First-principles data

- Hg₃Ca₃Sb₄ (space group Cm): r2SCAN volumetric mass density 6.71 g/cc, formation energy with respect to competing phases 63 meV per atom, crystal binding energy relative to isolated atoms 2.38 eV atom⁻¹, electronic density of states at the Fermi level N(E_F) 0.03 per eV per atom
- Ir4Sb9As3 (space group R3): r2SCAN rigidity modulus 73 GPa, Young modulus 181 GPa
- ScCuAl4 (space group I4/mmm), (118) surface: r2SCAN surface formation energy 1.40 J m-2
- Hf₃CaB₈ (space group P6/mmm): r2SCAN volumetric mass density 8.80 g/cc, formation energy with respect to competing phases 28 meV per atom, crystal binding energy relative to isolated atoms 6.78 eV atom⁻¹, electronic density of states at the Fermi level N(E_F) 0.15 per eV per atom
- BeAl2SiO6 (space group P42/nmc), temperature: 300: HSE06 maximum directional lattice thermal conductivity κ_lat at T = 300 K (BTE with HSE06 force constants) 44.29 W/(m K), κ_L,avg (300 K, isotopically pure, BTE, HSE06) 37.90 W/(m K), relative contribution of four-phonon processes to the scattering of heat-carrying modes at 300 K, from the Boltzmann transport equation with HSE06 2.0 %, cutoff MFP giving half of the total lattice thermal conductivity at 300 K by the BTE with the HSE06 hybrid functional 89.0 nm, a-axis lattice thermal conductivity at 300 K (BTE, HSE06) 44.29 W/(m K), lattice thermal conductivity along the b axis at 300 K from the Boltzmann transport equation with HSE06 44.29 W/(m K)
- chalcopyrite NaPN2 (space group I-42d), (110) surface: r2SCAN ionisation energy 5.40 eV
- In₃SnP₃F₁₈Cl₂ (space group P1), gap: G0W0: G0W0 from r²SCAN computed lowest direct QP bandgap (G0W0, before subtracting the exciton binding energy) 6.46 eV
- ReWNbS₆ (space group P1): HSE06+D3 formation enthalpy -1.00 eV atom⁻¹
- HfRu₂Si (space group Fm3̄m): r2SCAN net magnetic moment μ 0.00 μB per atom
- Mn₂Ni₃Mg₆O₁₂ (space group C2), temperature: 300: r²SCAN+U relative weight of four-phonon processes in the scattering of heat-conducting phonons at 300 K (r2SCAN+U Boltzmann transport) 3.5 %, thermal-conductivity-weighted median phonon mean free path Λ_50 at 300 K (Boltzmann transport, r2SCAN with Hubbard U) 53.4 nm
- ThBeB3 (space group P4/mbm): r2SCAN r2SCAN electron-phonon resistivity at 300 K in the lowest-resistivity direction 15.23 micro-ohm cm, resistivity ratio of the least conductive to the most conductive direction at the r2SCAN level 1.46, phonon-limited electrical resistivity at 77 K from the Ziman formula 1.99 micro-ohm cm, temperature coefficient of resistivity (TCR) due to electron-phonon scattering at 300 K, calculated with r2SCAN 0.482 % per K, Drude momentum relaxation time at T = 300 K calculated with r²SCAN 30.7 fs, r2SCAN plasma frequency 2.87 eV
- Mn₂ZnCdO₄ (space group I4̄): r²SCAN+U maximum atomic magnetic moment μ_max 4.03 Bohr magnetons, magnetization 0.00 T, energetic preference for ferromagnetism over the lowest-lying alternative ordering -79 meV per magnetic atom
- Bi₂GeO₅ (space group Cmc2₁): HSE06 with spin-orbit coupling bandgap calculated using HSE06 with SOC 3.59 eV, HSE06 spin-splitting energy ΔE at the VBM 0.000 meV, linear-in-k spin-splitting parameter of the valence band edge from HSE06 0.11 eV Å, Rashba-like share of the spin pattern at the top of the valence band (HSE06 hybrid functional) 73 %, uniaxial share of the spin texture around the valence band maximum, calculated with HSE06 94 %, overall uniaxial spin fraction at the valence band maximum in HSE06 94 %; vs lab value: Bi2GeO5 (orthorhombic, Cmc21): optical gap 3.35 eV (powder, nanostructure, from absorption edge near 370 nm, nanosheet microflowers, UV-vis diffuse reflectance)
- Be2SiP2Se (space group I-4m2): r2SCAN K_0 94 GPa
- BeOsSi(111) (space group Fdd2): r2SCAN (remark: may be polar) surface formation energy 2.72 J m-2
- V₂TiCrRbO₈ (space group Cm): r²SCAN+U thermal-conductivity-weighted median phonon mean free path Λ_50 at 300 K (Boltzmann transport, r2SCAN with Hubbard U) 27.6 nm, relative weight of four-phonon processes in the scattering of heat-conducting phonons at 300 K (r2SCAN+U Boltzmann transport) 10.7 %